Calculated properties

## cubic Nb$_6$InSn (Pm-3, #200)
r2SCAN results
calculated band-gap energy: 0.00 eV

## monoclinic NaHIBr (Cm, #8)
r²SCAN+rVV10 results
calculated band-gap energy: 4.20 eV

## tetragonal SrMg$_2$Ir$_2$ (I4/mmm, #139)
HSE06 results
calculated band-gap energy: 0.00 eV

## monoclinic Na$_3$TbTm$_2$Te$_6$ (C2/m, #12)
HSE06 results
remark: 4f levels left out
calculated band-gap energy: 1.81 eV

## orthorhombic Ir$_2$HfSi (Cmcm, #63)
r2SCAN results
calculated band-gap energy: 0.00 eV

## trigonal Sr$_3$Ti$_2$TaO$_9$ (P-3m1, #164)
HSE06 results
calculated band-gap energy: 0.00 eV

## monoclinic MgAg$_8$Ga$_4$ (C2/m, #12)
r2SCAN results
calculated band-gap energy: 0.00 eV

## BaCa2Au6 (Immm)
r2SCAN results
calculated band-gap energy: 0.00 eV

## monoclinic Rb$_2$CuV$_2$O$_4$(PO$_4$)$_2$ (P2$_1$/c, #14)
HSE06 results
calculated band-gap energy: 4.15 eV

## tetragonal HfRh$_4$Zn$_2$Si (P4/mmm, #123)
HSE06 results
calculated band-gap energy: 0.00 eV

## Sc2Zn2Al (Immm)
r2SCAN results
calculated band-gap energy: 0.00 eV

## rhombohedral CaBi$_2$MnO$_6$ (R3, #146)
HSE06 results
calculated band-gap energy: 2.84 eV

## rhombohedral Ca$_2$Mg(BO$_3$)$_2$ (R-3m, #166)
HSE06 results
calculated band-gap energy: 5.76 eV

## CsBa2Mn2H11 (I4/mmm)
HSE06 results
calculated band-gap energy: 0.00 eV

## cubic Ba$_4$InPu$_3$O$_{12}$ (Im-3m, #229)
HSE06 results
calculated band-gap energy: 0.00 eV

## orthorhombic Ag$_2$BiInS$_4$ (Pmn2$_1$, #31)
HSE06 results
calculated band-gap energy: 1.90 eV